Calculated properties

MoSeTe [P3m1], freestanding sheet, 2 ML by rev-vdW-DF2 => ionization potential (IP) 4.42 eV
molybdenum silicide (MoSi) [P213], (001) surface, 7.3 Å slab by DFT (LDA) => electron work function 4.64 eV
4H-silver(0001) surface, 7.0 Å slab by PBE+D4 (remark: doubtful: the k-mesh, or the interpolation on it, may be too coarse) => DOS near EF (about ±0.2 eV) 0.303 states/eV per atom
Li-Mg-Pb compound Li2MgPb [P63/mmc], neutral Li-on-Pb antisite (Li_Pb), 24 atoms per supercell by PBE+D3 (remark: doubtful: the moment doesn't fit the electron count, so bands are partly filled on this k-mesh) => cell spin magnetic moment 1.491 μ_B, maximum atom-resolved spin moment 0.270 μ_B
magnesium cadmium zinc oxide (MgCdZn4O6) [P3m1], neutral Zn vacancy defect (Vac_Zn) (site 1 of 4), 36 atoms per supercell by DFT-PBEsol (remark: doubtful: the moment doesn't fit the electron count, so bands are partly filled on this k-mesh) => cell spin magnetic moment 1.692 μ_B, maximum atom-resolved spin moment 0.301 μ_B
Si6C5Ge [P1], neutral Ge-on-C antisite (Ge_C) (site 2 of 5), 24-atom simulation cell, with respect to the elemental phases by DFT-PBE (remark: doubtful) => formation energy 3.93 eV
D03 Mn3Ge(110) surface, 8.0 Å slab by DFT-PBEsol => net magnetic moment μ 0.91 μ_B/atom
MAX-phase Ti2AlN, Ga atom occupying an Al lattice site (Ga_Al), 12.5% Ga doping by DFT-r2SCAN => DOS near EF (about ±0.4 eV) 0.424 states/eV per atom
In12P6As3BiSb2 [P1] by revPBE (remark: doubtful: it includes the strain energy of another functional's geometry) => formation enthalpy -0.17 eV per atom
zincblende gallium bismuthide(110) surface [F-43m], 11.2 Å slab by vdW-DF-cx => electron work function 3.97 eV
Janus PtSSe [P3m1] by rev-vdW-DF2 (remark: doubtful) => DOS near EF (about ±0.2 eV) 0.094 states/eV per atom
WGeSi(001) surface [C2/m], 6.0 Å slab by PET-OMAD-S (machine-learned potential) => E_surf 1.62 J/m^2
Si3H, sheet, with Cl for the outermost H by PBE0@PBE => computed E_gap 2.19 eV
PbCdSeTe [R3m] by PET-OMAD-S (machine-learned potential) => incompressibility 50 GPa
θ-Al2Cu(101) surface, 7.5 Å slab by optB88-vdW => computed E_gap 0.00 eV [measured: bulk Al2Cu (Al2Cu type, I4/mcm): band gap = 0 eV (a metal, no gap)]
In4As3P [P-43m] by HSEsol => computed maximum bandgap in the neighbourhood of the Fermi energy 0.390 eV, computed E_gap (HOMO-LUMO) 0.390 eV
Li-Ag-Sn compound Li2AgSn2 [I41/amd] by DFT-PBE => DOS near EF (about ±0.2 eV) 0.240 states/eV per atom
Ru-Ni-Ag-Al compound RuNiAgAl2 [I4mm], Pt atom occupying an Ag lattice site (Pt_Ag), 1-in-5 replacement by DFT-PBEsol => lattice parameter along the a axis 2.967 Å, lattice parameter c 15.15 Å, average distance from the dopant site to its 14 nearest neighbors 2.804 Å, relative change in volume per atom -0.620 %
Ti-Au-Cu compound TiAuCu2 [P4/mmm] by BLYP => DOS near EF (about ±0.2 eV) 0.762 states/eV per atom, mean magnitude of the group velocity on the Fermi surface 2.659 10⁵ m/s, spin polarisation near the Fermi level 25.98 %, maximum atom-resolved spin moment 0.419 μ_B
scheelite-type zirconium germanate(001) surface, 5.3 Å slab by HSE06@PBE => ionization potential (IP) 8.69 eV
TiSi4C5 [R3m] by PET-OMat-S (machine-learned potential) => incompressibility 193 GPa
palladium nickel germanide (PdNiGe2) [Pmc21] by PET-OMat-S (machine-learned potential) => V/N 15.1 Å^3/atom
In2Sb2S3Te3 [Cm] by PBE+D3(BJ) => lattice parameter along the a axis 19.04 Å, length of lattice vector b 4.034 Å, lattice parameter c 7.087 Å, ρ 5.845 g/cc, mean NN distance 2.716 Å, lattice angle β of the conventional cell 96.30 deg
zirconium titanium silicide (ZrTiSi2) [Pmn21], neutral N interstitial (N_i), 32-atom simulation cell, with respect to the elemental phases by DFT-r2SCAN (remark: doubtful: it includes the strain energy of another functional's geometry) => formation energy 0.35 eV